| Crystal | Case | Method | Remark | Result |
|---|---|---|---|---|
| thermal ALD of MoSi2 on Si-terminated tetragonal MoSi2(112) from MoH2Cp2, then Si3H8 | doses: 10 Pa for 2 s then 100 Pa for 10 s, with 5 s purges | a mean-field microkinetic model on RPBE//rev-vdW-DF2 (worse than guessing on published processes) | this model missed its lab check; growth from the precursor alone may be false; the model has no sink for the precursor's carbon, so any that stays limits growth; saturation is unsure, as dense layers rebuild the surface; no growth of MoSi2; that may be false, as this functional puts deposition too far uphill | net growth per cycle of molybdenum at a deposition temperature of 100 °C 0.00 atoms/nm²; net growth per cycle of silicon at a deposition temperature of 100 °C 0.00 atoms/nm²; net growth per cycle of molybdenum at a deposition temperature of 200 °C 0.00 atoms/nm²; net growth per cycle of silicon at a deposition temperature of 200 °C 0.00 atoms/nm²; net growth per cycle of molybdenum at a deposition temperature of 300 °C 0.00 atoms/nm²; net growth per cycle of silicon at a deposition temperature of 300 °C 0.00 atoms/nm² |
| thermal ALD of Mo on Mo(110) using Mo(CH2CHCHCH2)3 and (CH3)3CNH2 | doses: 10 Pa for 2 s then 100 Pa for 10 s, with 5 s purges | a mean-field microkinetic model on rev-vdW-DF2 (worse than guessing on published processes) | this model missed its lab check; the precursor already loosens a ligand as it lands; the model has no sink for the precursor's carbon, so any that stays limits growth; no growth of Mo, with solid C favoured; that may be false, as this functional puts deposition too far uphill | net growth per cycle of molybdenum at a deposition temperature of 300 °C 0.00 atoms/nm²; net growth per cycle of molybdenum at a deposition temperature of 400 °C 0.00 atoms/nm² |
| three-pulse thermal ALD process for Mo3Si with MoOCl4 first, Si2Cl6 second and H2 third on Si-terminated Mo3Si(110) | doses: 10 Pa for 2 s then 100 Pa for 10 s then 100 Pa for 10 s, with 5 s purges | a mean-field microkinetic model on optB88-vdW//rev-vdW-DF2 (worse than guessing on published processes) | this model missed its lab check; some by-products' volatility is assumed; saturation is unsure, as dense layers rebuild the surface; etching; that may be false, as this functional puts deposition too far uphill; the amount may depend on the film's assumed reach; etching may be this functional's error | net growth per cycle of molybdenum at a deposition temperature of 300 °C -0.27 atoms/nm²; net growth per cycle of silicon at a deposition temperature of 300 °C -0.091 atoms/nm² |